{"compound": "amorphous In-Zn-O with In:Zn = 1:2", "system": "Zn atom (bonded to 5 O at 1.97 to 2.20 Å), no defects, quench #6", "method": "HSE06 on r2SCAN geometries", "remark": "such values missed their lab check; a learned potential made the glass", "⁶⁷Zn NQCC (C_Q) [MHz]": 11.7}
{"compound": "amorphous multicomponent oxide with In, Ga and Zn cations in a mole ratio of 3:1:2", "system": "Zn atom (bonded to 5 O; 3.44 Å from the defect) at an O vacancy (charge +2; the missing O was bonded to 3 In; nearest metals In at 2.5 Å, In at 2.6 Å, In at 3.0 Å, Zn at 3.2 Å and Zn at 3.4 Å)", "method": "DFT-r2SCAN", "remark": "such values missed their lab check; a learned potential made the glass", "⁶⁷Zn NQCC (C_Q) [MHz]": 8.8, "EFG asymmetry parameter η": 0.16}